According to r2SCAN, C1 Co1 Cu1 La2 in P4/mmm, tetragonal has an absolute value of eQV_zz/h at the cobalt nucleus of 89.8 MHz, a maximum cobalt nuclear quadrupole resonance (NQR) frequency of 19.2 MHz, an EFG tensor eigenvalue V_zz for Cu of -0.51 ×10²¹ V/m², a η_Q(Cu) of 0.00, an absolute value of eQV_zz/h at the copper nucleus of 2.74 MHz and a maximum copper nuclear quadrupole resonance (NQR) frequency of 1.37 MHz.